isolated neutral Ar–Cd atom pair, zero of energy at infinitely separated atoms, lowest electronic state obtained | scalar-relativistic ωB97M-V (remark: not checked against measurements; the basis may hold a barely bound electron too tightly) | interatomic potential at 0.45 Å: 2096.8 eV
Cu at the (10-11)[1-210] symmetric tilt boundary in hexagonal close-packed Ru, solute coverage of 1.52 nm⁻² | PBEsol (remark: the same calculation in r2SCAN missed its lab check) | minimum segregation energy over all sites, relative to the most stable bulk Ru site (negative if bound): -0.55 eV
OH-terminated amorphous Al2O3 (7.2 OH nm⁻²), reaction SnCl4 → SnCl3* + Cl*, 1.11 nm² surface unit cell, gas-phase pressure of 10 Pa | transition-state theory on HSE06-D3(BJ)//r2SCAN+rVV10 (remark: r2SCAN+rVV10 missed its lab check on sticking probabilities; one patch of a glass that a learned potential made; other bonds change too; the slab has a lower form; with estimated vibrations) | base-10 logarithm of the unimolecular rate constant from the adsorbed state in s⁻¹ at 250 °C: 5.5
reaction Al(acac)Cl2* → Al(acac)Cl* + Cl* on Al-terminated θ-CuAl2(001), acac: acetylacetonate | optB88-vdW//rev-vdW-DF2 (remark: the same calculation in rev-vdW-DF2 missed its lab check; an adsorbate has partly split) | intrinsic activation energy of the surface step, from the adsorbed reactant: 0.30 eV
N vacancy near the Si3N4/polar-Al0.25Ga0.75N interfaces, interface 2 between Al0.25Ga0.75N (N face, (000-1)) and amorphous Si3N4, 4.0 Å into the Si3N4, 3 Si nearest neighbours, E_F at VBM (Al0.25Ga0.75N), with respect to N2 molecules | HISS (remark: one site in one model; not converged with the cell's size; not checked against measurements) | E^f (q = +3): -6.03 eV
isolated slab with 8 metal-atom layers built from bulk P21/c ZrO2 in the (-101) orientation, uncapped, biaxial strain: +3% | one-shot HSE06 on r2SCAN+rVV10 orbitals and geometries (remark: not checked against measurements; the k-mesh can miss a band edge) | E_vac − E_CBM(bulk) averaged over both faces: 1.90 eV
zinc-blende GaAs (F-43m), B on Ga's site next to interstitial H, in its lowest form at each charge | DD-r2SCAN | minimum principal component of the elastic dipole tensor for q = 0 (positive = expansive): -7.0 eV | intermediate eigenvalue of the elastic dipole tensor in charge state 0 (positive for lattice expansion): -7.0 eV | largest principal value of the elastic dipole tensor in charge state 0 (positive for lattice expansion): 5.0 eV
gas-phase RhH(CO)3⁺ production via e⁻ + RhH(CO)4 → RhH(CO)3⁺ + CO + 2e⁻ | PBE0-D3(BJ)//ωB97X-D3(BJ) (remark: not checked against measurements) | reaction threshold energy from thermochemistry at 0 K: 9.28 eV